Simulation summary

La$_{2}$MnPd$_{3}$Sn$_{4}$ in P-4m2, No. 115 | r²SCAN | Pd–Sn nearest-neighbor distance: 2.64 Å | Mn–Sn nearest-neighbor distance: 2.72 Å | La–Sn nearest-neighbor distance: 3.44 Å
HfTi4Ir5 in P4/mmm | r²SCAN | Ti–Ir nearest-neighbor distance: 2.64 Å | Hf–Ir nearest-neighbor distance: 2.89 Å